Computed values

ωB97X-D3(BJ) gives gaseous Sb(SH)3⁻ (doublet, anion of: tris(sulfanyl)antimony) a shortest distance from the central antimony atom to a ligand sulfur atom of 2.418 Å, a longest Sb(center)–S(ligand) distance of 2.682 Å, a smallest angle subtended at antimony by two bonded sulfur atoms of 82 ° and a largest sulfur–antimony–sulfur bond angle of 163 °.
PBE0-D3(BJ)//ωB97X-D3(BJ) gives the gas-phase dissociative electron attachment e⁻ + WCl5(OiPr) → WCl5 + OiPr⁻ (remark: not checked against measurements) a thermochemical threshold at 0 K of 1.24 eV.
ωB97M-V/SMD//B3LYP-D4 predicts that the transition state in the aqueous cleavage of the Si-O bond of SiH(SiH3)2-OH (a cluster model of silicon) by H3PO4 (3 further explicit waters, etchant at 1 mol/L, direct path with no adduct; at this point: Si-O forms, Si-O breaks and 3 H transfers) has a WBI of the Si–O bond to the leaving group of 0.51, a net atomic charge of the silicon centre from intrinsic atomic orbitals of 0.63 e, an IAO-derived partial atomic charge on the O being displaced of -0.80 e and a Wiberg index for the partially formed Si-O bond of 0.25.
r2SCAN+rVV10 predicts that polar orthorhombic (Pca21) Hf0.5Zr0.5O2 with Y on 6.25% of the cation sites and compensating vacancies on 1.56% of the O sites ((111) film at -3% biaxial strain, one quasi-random Hf15Zr15Y2O63 cell, single domain, axis 1 the long one and 3 along the polarization as counted from fluorite) (remark: not checked against measurements) has a d33,f along the film normal of -4.92 pm/V.
r2SCAN with a full core hole gives an O atom (neighbours Zn at 2.01 Å (which has 4 O), Zn at 2.05 Å (4 O), In at 2.18 Å (6 O), In at 2.19 Å (6 O)) in amorphous indium zinc oxide with an atomic In:Zn ratio of 1:1 (no defects, quench #1, broadening = 1 eV, energy calibrated to expt. ZnO peak) (remark: such values missed their lab check; a learned potential made the glass) an E_onset (O K-edge, σ = 0.25 Mb) of 531.66 eV, an O K-edge XAS intensity-weighted average energy (IWAE, 528–548 eV) of 538.40 eV, a X-ray absorption peak energy E_p (O K edge, 1st of 2 peaks) of 533.2 eV and an O K-edge absorption peak energy (2nd of 2 peaks) of 537.2 eV.
r2SCAN+rVV10 gives one HF molecule in amorphous SiO2 (OH/Si = 1/6, modeled as Si36O75H6) (diffusion bottleneck of a single cell, in an Si9O9 ring, centered 2.14 Å from the closest atom of the guest-free glass, closest contact d(H–O) = 1.54 Å) (remark: not checked against measurements; the glass is a bond-switching model) a percolation barrier for permeation through the glass, measured from the free gas of 0.26 eV, an overall diffusion barrier along the optimal minimum-energy path (MEP) through the glass, referenced to the lowest-energy site of 0.82 eV and a zero-point vibrational energy correction to the permeation barrier height of 0.09 eV.
DD-PBE0 on r2SCAN geometries predicts that an extra Zn atom in hydrogenated amorphous silicon carbonitride (SiCN:H) with 39% H (charge +1, Fermi level at mid-gap, mean over cells' lowest sites) (remark: not checked against measurements; the glass is a bond-switching model) has an incorporation energy relative to an isolated Zn atom of 0.90 eV.
rev-vdW-DF2 predicts that the H-elimination step cyclo[CH2CH2CH2CH2CHCH]* → cyclo[CH2CH2CH2CHCHCH]* + H* on an Co(0001) slab has a C–H distance in the transition state, breaking bond of 1.48 Å, a magnitude of the imaginary vibrational wavenumber at the saddle point, slab kept rigid of 854 cm^-1, a transition-state net Bader charge of the adsorbate of -0.38 e and a ZPE correction to E_a,fwd of -0.13 eV.
r2SCAN+rVV10//rev-vdW-DF2 gives Al(N(CH3)2)3* + TaCl5* → Al(N(CH3)2)3Cl* + TaCl4* on the Al-terminated Al3Ta(110) surface (remark: this method puts whole depositions too far uphill; the program warned about an electronic state) a surface reaction energy ΔE, each adsorbate in its own cell of -0.57 eV.
HSE06 gives a complex of a zinc-on-gallium antisite and substitutional aluminum on the gallium site in InGaZnO4 [P2/m, #10] (Ga and Zn ordered in rows, charge 0, spin 1/2, about Cs symmetry, nucleus: Zn with 4 O at 1.94 to 1.99 Å, part of the defect, 2.54 Å from the atom with the most spin) (remark: the isotropic part lacks core polarization) a ⁶⁷Zn isotropic hyperfine interaction A_iso of -18.3 MHz and an axial hyperfine parameter b(⁶⁷Zn) (where A∥ = a + 2b) of 1.80 MHz.
PBEsol ΔSCF on r2SCAN+rVV10 geometries gives an F atom (bonded to Si of the surface; accepting an H bond from O) of reacted XeF2 (split into FXe (on O) and F (on Si)) on amorphous SiO2 with 4.1 OH groups/nm² (surface coverage 0.69 nm⁻²) (remark: its lab check passed, but had no case like this; one small patch, and a learned potential made the glass; the surface is metastable, as it has a lower form; other products may be lower) an E_B(F 1s) (adsorbate-free surface E_vac = 0, calibrated to one experimental line) of 692.98 eV.
r2SCAN predicts that a Zn atom (bonded to 5 O; 3.60 Å from the defect) at an O vacancy holding one H (charge -1; as H on metal; the missing O was bonded to 2 Ga and 1 Zn; nearest metals Zn at 1.2 Å, Ga at 1.8 Å, Ga at 2.2 Å, Zn at 3.1 Å and Zn at 3.6 Å) in amorphous phase of In-Ga-Zn-O with 1:3:2 cation stoichiometry (remark: such values missed their lab check; a learned potential made the glass; metals trap two of the electrons, and in HSE06 such forms are almost never as stable as charge +1; includes a lasting rearrangement of the glass; the sign means little, as η is near 1) has a ⁶⁷Zn C_Q of -13.7 MHz and an asymmetry parameter of the nuclear quadrupole interaction of 0.98.
LAK on r2SCAN geometries gives a Ga atom (bonded to 4 O; 3.42 Å from the defect) at an O vacancy (charge 0; the missing O was bonded to 3 Ga; nearest metals Ga at 1.4 Å, Ga at 1.6 Å, Ga at 2.1 Å, Ga at 3.0 Å and Ga at 3.4 Å) in amorphous Ga2O3 (remark: such values missed their lab check; a learned potential made the glass) a ⁷¹Ga quadrupole coupling constant (C_Q) of -13.4 MHz.
LAK on r2SCAN geometries gives heavily doped SiGe (F-43m) with 1.56% substitution of Ge by Sn ([Sn] = 3.7×10²⁰ cm⁻³) (ordered alloy, neutral dopants in a periodic supercell, undoped r2SCAN lattice parameters, without SOC) (remark: the same calculation in HSE06 missed its lab check) a calculated energy gap change due to doping, between the band edges of host character of -0.013 eV.
HSE06 (relaxed in HSE06) gives nitrogen substituting for oxygen in amorphous indium gallium zinc oxide (In:Ga:Zn = 3:1:1) (O site originally coordinated by three In atoms at 2.03, 2.06 and 2.09 Å) (remark: a learned potential made the glass; not checked against measurements, and a related check on crystals missed; the RPA puts such levels lower in energy; one site in one model) a (-1/+1) charge transition level below the CBM of 0.22 eV.
binary-encounter-Bethe (BEB) theory on Hartree-Fock orbitals with an ωB97M-V threshold predicts that gaseous LuMe2 (name: dimethyllutetium) (remark: not checked against measurements; Hartree-Fock's electronic state may differ from DFT's) has a ⟨σ_ion v⟩ for Maxwellian electrons at kT_e = 2 eV of 1.5e-15 m³/s, a ⟨σ_ion v⟩ for Maxwellian electrons at kT_e = 3 eV of 6.4e-15 m³/s, a ⟨σ_ion v⟩ for Maxwellian electrons at kT_e = 5 eV of 2.6e-14 m³/s and a ⟨σ_ion v⟩ for Maxwellian electrons at kT_e = 10 eV of 9.9e-14 m³/s.
LDA predicts that (Be, Hf)-codoped w-AlN with Be on 12.5% and Hf on 12.5% of cation sites (zero stress, single Al36Be6Hf6N48 SQS, monodomain state) (remark: not checked against measurements) has an e33 of 2.63 C/m², an e31 of -0.82 C/m², an e15 of -0.26 C/m² and an e31,f piezoelectric coefficient of a substrate-clamped film of -2.10 C/m².
detailed balance with unit sticking on rev-vdW-DF2 gives C2H6 adsorbed on Al-terminated Al3Ti(110) (remark: this method missed its lab check on binding energies) a log10 of the desorption rate constant in s⁻¹ at 200 °C of 11.9, a log10 of the desorption rate constant in s⁻¹ at 300 °C of 12.1 and a log10 of the desorption rate constant in s⁻¹ at 400 °C of 12.2.
CCSD(T)//ωB97X-D3(BJ) predicts that the reaction IrO2I2(g) + e⁻ → IrO2I⁺(g) + I(g) + 2e⁻ (remark: not checked against measurements; some of this molecule's thresholds have a large triples correction) has a thermochemical threshold at 0 K of 9.97 eV.
r2SCAN+rVV10 gives the reaction La-O + NH3 → La-NH2 + H-O of one molecule with one La-O bond in a-LaAlO3 (at one representative 2.33 Å La–O bond, attacked La coordinated by 7 O, leaving O by 1 Al and 2 La at 98° and 131° to that bond) (remark: this method missed its lab check on reaction energies; a learned potential made the glass; other bonds change too; the search is unsure in glasses with a metal) a ΔE_rxn (vs. free molecule + empty glass, negative = favourable) of 1.21 eV.
ωB97X-D3(BJ) predicts that gaseous PPhCl2 (name: dichloro(phenyl)phosphine) has an energy of zero-point vibrations of 2.612 eV.
rev-vdW-DF2 on r2SCAN+rVV10 geometries predicts that one H2 molecule in a-Al3O3N (lowest-energy solute site in one amorphous cell, centred 2.54 Å from the nearest atom of the solute-free host, minimum solute–host separation r(H–O) = 2.24 Å) (remark: not checked against measurements; a learned potential made the glass; for the intact gas, which may also react with the glass) has an insertion energy (from the gas phase, negative when bound) of 0.11 eV.
PBE0-D3(BJ) on r2SCAN+rVV10 geometries predicts that the reaction P-O + H2O → P-OH + H-O of one molecule with one P-O bond in BPSG (Si28B6P4O75 model, Si:B:P = 14:3:2) (single representative site, bond length 1.57 Å, bond angle 127° at the leaving O, nearest neighbors 4 O for the attacked P and 1 P and 1 Si for the leaving O) (remark: the glass is a bond-switching model) has a calculated E_g(Γ) before the molecule arrives of 7.63 eV, a calculated Γ–Γ gap of the periodic cell at the reactant-complex geometry of 7.56 eV and a calculated Γ-point electronic gap of the cell in the reaction's final state of 7.75 eV.
PBEsol gives the (10-14) twin plane in WC-type WC (remark: not checked against measurements; the work of separation may be too high; may not be converged) a work of separation of 6.64 J/m2.
a collision-limit estimate on ωB97M-V//PBE0-D3(BJ) gives the gas-phase reaction NbCl5(PH3) → NbCl5 + PH3 (remark: not checked against measurements; at the collision or kT/h limit) a log10 of an upper bound on the high-pressure rate constant in s⁻¹ at 400 °C of 13.1.
rev-vdW-DF2 predicts that Mo_2 cluster on β-Si3N4(10-10) with 4.5 NH2 and 4.5 NH groups per nm² (lowest-energy structure found, unreacted with the surface) (remark: the same calculation in r2SCAN+rVV10 missed its lab check; may include a change of the surface itself) has a formation energy per metal atom (reference: bulk metal) of 3.68 eV and a mean adsorption energy per atom relative to free atoms (positive = exothermic) of 3.08 eV.
transition-state theory on ωB97M(2)//PBE0-D3(BJ) predicts that the gas-phase reaction GeH4 + H2S → GeH3(SH) + H2 (remark: not checked against measurements; the barrier from the reactants' complex may be much higher) has a log10 of the pseudo-first-order rate constant in s⁻¹ at 100 Pa of co-reactant and 200 °C of -22.1, a log10 of the pseudo-first-order rate constant in s⁻¹ at 100 Pa of co-reactant and 300 °C of -17.5 and a log10 of the pseudo-first-order rate constant in s⁻¹ at 100 Pa of co-reactant and 400 °C of -14.2.
a mean-field microkinetic model on RPBE//rev-vdW-DF2 (worse than guessing on published processes) gives thermal ALD of PtSi on Si-terminated PtSi(011) (axes b < a < c) from Pt(MeCp)(CH3)3, then SiH4 (doses: 10 Pa for 2 s then 100 Pa for 10 s, with 5 s purges) (remark: this model missed its lab check; growth from the precursor alone may be false; the model has no sink for the precursor's carbon, so any that stays limits growth; saturation is unsure, as dense layers rebuild the surface; no growth of PtSi; that may be false, as this functional puts deposition too far uphill) a net number of Pt atoms deposited per unit area per cycle at 400 °C of 0.00 atoms/nm² and a net number of Si atoms deposited per unit area per cycle at 400 °C of 0.00 atoms/nm².
PBEsol at r2SCAN's lattice predicts that a complex of an interstitial hydrogen atom and substitutional carbon on the boron site in BN [F-43m, #216] (charge +1, C3v symmetry, local vibrational mode: the only one, mainly a stretch of N-H) (remark: rough, as the stretch pulls hard on its neighbours) has a harmonic wavenumber for a supercell of 96 lattice sites with single-k-point sampling of 2731 cm^-1.
r2SCAN gives H_i diffusion in V2AlC [P6_3/mmc, #194] (highest saddle point for diffusion in the (001) plane, H coordinated by 1 Al and 2 V) a d_min(H-Al) of 1.65 Å, a d_min(H-V) of 1.71 Å, a separation of the hydrogen atom from the closest ideal H-neighboring aluminum lattice site of 1.46 Å and a H jump distance of 1.71 Å.
HSE06 gives an O vacancy with 2 Al occupying the place of 2 neighboring Hf in the interfacial region of amorphous HfO2 on amorphous In2O3 (within non-crystalline HfO2, 5.4 Å from interface no. 1) (remark: one site in one model; a nearby site is lower; a lower state of another sort isn't counted; a lower structure may be missing; includes a wider rearrangement of the stack; a hybrid's energy for a metal is a doubtful reference; not checked against measurements) a passivation reaction energy (negative if exothermic) exchanging atoms with fcc Al and hcp Hf (Fermi level at mid-gap of amorphous In2O3) of 5.82 eV.
ωB97M-V//ωB97X-D3(BJ) gives the gas-phase dissociation WOF4(NHMe2)⁻ → WOF3(NHMe2) + F⁻ (remark: not checked against measurements) a D(0 K) of 3.42 eV.